First-principles data

Ba2RhPdSn4 [Amm2, #38] (under 1.5 GPa) was studied in WC, where its D(E) averaged from about 0.2 eV below to about 0.2 eV above E_F equals 0.451 states/eV per atom. Within r²SCAN, Ga4AlN2As3 [R3m] (+1% uniaxial strain along [1-100]) is found to have a strain averaged over the two transverse directions of -0.307 %. Within r²SCAN, Ti2InN MAX phase (+1.6% (10-10) biaxial strain) is found to have an average volume per atom of 14.7 Å3/atom. TiMnO3 [R3c] was studied in LDA, where its net spin moment equals 0.00 Bohr magnetons per atom. Within HSE, Cd4SeSTe2 [I-4] is found to have a calculated direct band gap of 1.499 eV. Within GGA-PBEsol, Cs3H2F [Cmcm, #63] is found to have a CBM effective mass of 0.62 m₀. Within PET-OMat-S (machine-learned potential), Sm4SbSe3 [I4/mmm] (-3% biaxial strain in the (001) plane) is found to have an E(ε) − E(0) of 30.82 meV/atom and an average of the two in-plane principal stresses (tension taken as positive) of -6.574 GPa. Within MS2, Pt2Ge [P6_3/mmc, #194] is found to have a calculated band gap of 0.00 eV. Within DD-RSH-CAM, C10H14O4Pt [P-1, #2] (under 6 GPa) is found to have a calculated band gap of 4.68 eV. C18H12Cl4 [P-1] was studied in LDA (remark: doubtful), where its direction-averaged hole mass m_h (harmonic mean) equals 0.751 m₀. Within HSE, Fr3KBr4 [Cmmm, #65] (+1.5% [010] uniaxial strain) is found to have an average volume per atom of 49.3 Å3/atom. SrCaTe4 [P4/nbm, #125] (-0.8% [110] uniaxial strain) was studied in HSE, where its unit-cell parameter a equals 6.915 Å, its lattice constant c equals 8.256 Å, its theoretical density equals 5.368 g/cm³, its average nearest-neighbor distance equals 2.969 Å, its smallest first-neighbour distance of calcium equals 3.308 Å and its maximum distance from Ca to its first-shell neighbors equals 3.318 Å. Within LDA, CoPd5 [R32, #155] (under 12 GPa) is found to have a D(E) averaged from about 0.2 eV below to about 0.2 eV above E_F of 1.302 states/eV per atom, a spin polarization around the Fermi energy of -54.54 % and a largest single-site spin moment (m_max) of 2.022 μ_B. Within HSEsol, Pt3Ir2PdNi6 [Pmm2, #25] is found to have a calculated band gap of 0.00 eV. Within r²SCAN, ZrAuCuIn [F-43m, #216] (fixed ZrRhCuIn cell) is found to have a D(E) averaged from about 0.2 eV below to about 0.2 eV above E_F of 0.336 states/eV per atom and an average v_F of 6.697 10⁵ m/s. TlInCuCl2Br2 [Cmmm] was studied in PBEsol+DMFT, where its largest screened d-shell local moment in the paramagnetic phase equals 0.004 μ_B, its maximum short-time (τ = 0) d-shell moment equals 0.161 μ_B and its QP mass enhancement equals 1.000. Sc5HfN6 [C2/m, #12] was studied in TM (remark: doubtful: it includes the strain energy of another functional's geometry), where its formation enthalpy equals -2.06 eV per atom. BaSr5ZrO8 [Immm, #71] was studied in GGA-PBEsol, where its formation enthalpy equals -2.98 eV per atom. Within AM05, lanthanum oxyorthosilicate [C2/c, #15] ((001) plane strained biaxially by +3%, remaining dimensions unchanged) is found to have a CBM effective mass of 0.79 m₀. Within PET-MAD-S 1.6 (machine-learned potential), Ga2SSe2 [C2/m, #12] is found to have a formation enthalpy of -0.58 eV per atom. Within PET-OMat-S (machine-learned potential), Na2CuSnCl6 [R3, #146] is found to have a formation enthalpy of -1.33 eV per atom. Within r²SCAN, Ru2VO6 [P4_2/mnm, #136] (fixed Ta2VO6 cell) is found to have an average nearest-neighbor distance of 1.980 Å and a ⟨d⟩ from the Ru site to its 6 NNs of 2.056 Å. Within HSE, CuBr [P63mc] (at 3 GPa) is found to have a calculated direct band gap of 2.236 eV. Experimentally, CuBr (γ, cubic, F-43m) at ambient pressure has a band gap of 3.08 eV (direct, at low temperature). SrPd2SnP [I4mm, #107] (+2.4% (001) biaxial strain) was studied in r²SCAN, where its average volume per atom equals 21.1 Å3/atom. RbK3I4 [Cmmm, #65] was studied in vdW-DF3-opt1, where its CBM effective mass equals 0.31 m₀. Within revTPSS, indigane [R-3c, #167] (under 10 GPa) is found to have a calculated band gap of 0.50 eV. Cr2GaN [R3m, #160] (FM ordering) was studied in AM05, where its net spin moment equals 0.06 Bohr magnetons per atom. Si3GeO8 [I-42m, #121] was studied in TASK, where its CBM effective mass equals 0.60 m₀. Within r²SCAN, LiCa2AlSe4 [I-4, #82] is found to have a stiffness matrix element C13 of 32.23 GPa, a stiffness matrix element C33 of 30.64 GPa, a stiffness matrix element C44 of 16.24 GPa, a Poisson's ratio (Hill) of 0.386, a polycrystalline longitudinal sound velocity of 3.783 km/s and a transverse sound velocity v_t of the polycrystalline aggregate of 1.633 km/s. MnFe6Ga6 [Immm] was studied in r²SCAN, where its average volume per atom equals 13.7 Å3/atom. Nb2Co2SiGe [P-4m2, #115] was studied in HSE, where its calculated band gap equals 1.67 eV. HfTi2Cr2N5 [R-3m, #166] was studied in GGA-PBEsol (remark: not the ground state; doubtful), where its spin polarization around the Fermi energy equals -7.77 %.